Calculated properties

With r2SCAN, we obtain for Cd incorporated on the Na sublattice in tetragonal NaMgSb in P4/nmm, #129 (6.25% Cd) a lattice constant a of 4.643 Å, a lattice constant c of 7.601 Å, a mean distance from the doped site to its 13 nearest neighbours of 3.588 Å and a change in volume per atom of -0.420 %.